DFT results

1. In2GaBSb3P (Pmm2): PBEsol+D3 (remark: doubtful: it includes the strain energy of another functional's geometry) mixing energy relative to In₂GaBSb₄ and In₂GaBP₄ in the Pmm2 structure 11.81 meV/atom